First-principles data

Mg on Si's site in zinc-blende GeSi (F-43m) (ordered model, neutral, 2 unpaired electrons) was studied in HSE06 (remark: rough, as its electronic state depends on the k-points), where its on-site IFC of Mg (softest axis) equals 5.2 eV/Å², its intermediate principal on-site spring constant k_mid of magnesium equals 5.2 eV/Å² and its on-site IFC of Mg (stiffest axis) equals 8.2 eV/Å².